Compound, Case, Method, Remark, Result
the reaction CO* → C* + O* on Mo(110) precovered with 2.3 acac per nm², "1.75 nm² cell, acac: acetylacetonate", RPBE//rev-vdW-DF2, the layer has a lower arrangement that the search missed, "forward barrier E_a,fwd, referenced to the adsorbed reactant 1.06 eV; E_TS − E(separately adsorbed products) 2.45 eV"
the reaction SiF* → F* + Si* on Ir(100), -, rev-vdW-DF2, this method missed its lab check, "forward barrier E_a,fwd, referenced to the adsorbed reactant 2.31 eV"